DFT results

Formula  Symmetry  Functional  Result
Pd$_7$MgSi$_2$  I4/mmm  r²SCAN  permittivity at 633 nm (ε1) -7.3; permittivity at 633 nm (ε2) 22
Cs4GeSe4  P42/nmc  r²SCAN  r2SCAN gap without the coupling 2.41 eV
Ti4NbCo5  P4/mmm  r²SCAN  magnetisation 0.47 T; spin polarisation at Fermi level 63 %
PdBaO$_2$  Cmcm  r²SCAN  energy above hull 31 meV/atom; cohesive energy 4.75 eV/atom; density 6.49 g/cm³